DFT results

PdSrGe in P2₁3, #198 / r²SCAN / mass per unit volume: 6.06 g/cc / energy relative to the most stable decomposition products: -20 meV/atom / DOS(EF): 0.21 per eV per atom
OsLiK₂O₆ in Fmm2, #42 / r²SCAN / mass per unit volume: 4.68 g/cc / energy relative to the most stable decomposition products: 74 meV/atom / E_coh: 4.29 eV/atom
TiRbCl₃ in R3̄c, #167 / r2SCAN+U+rVV10 / mass per unit volume: 3.07 g/cc / energy relative to the most stable decomposition products: -36 meV/atom
Be₂BH₄F₃ in P1̄, #2 / r2SCAN+rVV10 / mass per unit volume: 1.56 g/cc / energy relative to the most stable decomposition products: 38 meV/atom / E_coh: 4.23 eV/atom
FeCd₃O₅ in P1, #1 / r2SCAN+U / mass per unit volume: 6.39 g/cc
PdFe₃As₄ in P2₁/m, #11 / r²SCAN / mass per unit volume: 8.01 g/cc / energy relative to the most stable decomposition products: 52 meV/atom / E_coh: 3.83 eV/atom / DOS(EF): 0.29 per eV per atom
Ni₃Ta in P4/mmm, #123, no spin / r²SCAN / mass per unit volume: 12.32 g/cc / E_coh: 5.80 eV/atom / DOS(EF): 0.21 per eV per atom
MoTaC in P2₁2₁2, #18, no spin / r²SCAN / mass per unit volume: 12.26 g/cc / E_coh: 7.49 eV/atom / DOS(EF): 0.36 per eV per atom
Bi4CuCoO8 in P4/n / r2SCAN+U / mass per unit volume: 8.40 g/cc / energy relative to the most stable decomposition products: 14 meV/atom
Al₃Ni₂Co₃Zr₄ in Amm2, #38 / r2SCAN+rVV10 / mass per unit volume: 6.96 g/cc / energy relative to the most stable decomposition products: 102 meV/atom / E_coh: 5.45 eV/atom / DOS(EF): 0.77 per eV per atom
AlBe₂Si₂O₇F in P312, #149 / r²SCAN / mass per unit volume: 3.15 g/cc / energy relative to the most stable decomposition products: 59 meV/atom / E_coh: 6.27 eV/atom
CsRbCo2O6 in Pmc21 / r²SCAN / mass per unit volume: 4.04 g/cc / E_coh: 3.87 eV/atom
filled skutterudite Fe₄SrSb₁₂ / r²SCAN / mass per unit volume: 7.50 g/cc / energy relative to the most stable decomposition products: 41 meV/atom / E_coh: 3.10 eV/atom / DOS(EF): 0.27 per eV per atom
YbTaO3 in Pnma / r²SCAN / mass per unit volume: 10.94 g/cc / E_coh: 6.74 eV/atom / DOS(EF): 0.43 per eV per atom
Ni₃CuLi₄O₈ in C2/m, #12 / r2SCAN+U / mass per unit volume: 4.81 g/cc / energy relative to the most stable decomposition products: 29 meV/atom
Lu₃Rb₃Te₂S₄ in P3̄m1, #164 / r2SCAN+rVV10 / mass per unit volume: 5.60 g/cc / energy relative to the most stable decomposition products: 59 meV/atom / E_coh: 4.68 eV/atom